Q: What does CCSD(T)//ωB97X-D3(BJ) give for the gas-phase ion-pair formation e⁻ + TiCpF → TiF⁺ + Cp⁻ + e⁻ (remark: not checked against measurements)?
A: The thermochemical threshold energy at 0 K is 9.81 eV.

Q: What does ωB97M-V//ωB97X-D3(BJ) give for the gas-phase dissociative electron attachment e⁻ + MoCl4(OEt) → MoCl4⁻ + OEt (remark: not checked against measurements; a structure keeps a stray imaginary mode)?
A: The thermochemical threshold energy at 0 K is -0.76 eV.

Task: estimate the CCSD(T)//ωB97X-D3(BJ) result for the gas-phase dissociative electron attachment e⁻ + tBuNH2 → NHtBu⁻ + H (parent molecule: tert-butylamine) (remark: not checked against measurements).
Answer: thermochemical threshold energy at 0 K 3.45 eV

Q: What does r²SCAN-D4//ωB97X-D3(BJ) give for the process YCl3(C2H4)(g) + e⁻ → YCl2(C2H4)(g) + Cl⁺(g) + 2e⁻ (remark: not checked against measurements)?
A: The thermochemical threshold energy at 0 K is 17.69 eV.

Q: What does r²SCAN-D4//ωB97X-D3(BJ) give for the gas-phase dissociative electron attachment e⁻ + Ta(NEt)I3 → Ta(NEt)I2⁻ + I (remark: not checked against measurements; a ground state's spin is unsure)?
A: The thermochemical threshold energy at 0 K is 1.97 eV.

Task: estimate the CCSD(T)//ωB97X-D3(BJ) result for the gas-phase ion-pair formation e⁻ + CHF=CF → C2F2⁺ + H⁻ + e⁻ (parent molecule: 1,2-difluorovinyl radical) (remark: not checked against measurements).
Answer: thermochemical threshold energy at 0 K 13.10 eV

Q: What does B2GP-PLYP-D3(BJ)//ωB97X-D3(BJ) give for the gas-phase ion-pair formation e⁻ + TiF4(SMe2) → TiF4⁻ + Me2S⁺ + e⁻ (remark: not checked against measurements)?
A: The thermochemical threshold energy at 0 K is 7.48 eV.

Q: What does CCSD(T)//ωB97X-D3(BJ) give for the process SiClBr(g) + e⁻ → SiCl(g) + Br⁺(g) + 2e⁻ (remark: not checked against measurements)?
A: The thermochemical threshold energy at 0 K is 15.36 eV.

Task: estimate the CCSD(T)//ωB97X-D3(BJ) result for CHF2⁻ formation from CHF2CF2CH2F by gas-phase DEA with loss of neutral CH2FCF2 (parent molecule: 1,1,2,2,3-pentafluoropropane) (remark: not checked against measurements).
Answer: thermochemical threshold energy at 0 K 3.31 eV

Task: estimate the B2GP-PLYP-D3(BJ)//ωB97X-D3(BJ) result for the gas-phase dissociative ionization e⁻ + ZnMe2(NMe3) → ZnMe(NMe3)⁺ + CH3 + 2 e⁻ (remark: not checked against measurements).
Answer: thermochemical threshold energy at 0 K 7.72 eV

Q: What does ωB97M-V//ωB97X-D3(BJ) give for the gas-phase dissociative ionization e⁻ + RhCp(CO)(OH2) → RhCp(OH2)⁺ + CO + 2 e⁻ (remark: not checked against measurements)?
A: The thermochemical threshold energy at 0 K is 7.74 eV.

Task: estimate the r²SCAN-D4//ωB97X-D3(BJ) result for the polar dissociation of an isolated CH2NH2 molecule to NH2⁻ and CH2⁺ by electron impact (parent molecule: aminomethyl radical) (remark: not checked against measurements).
Answer: thermochemical threshold energy at 0 K 14.22 eV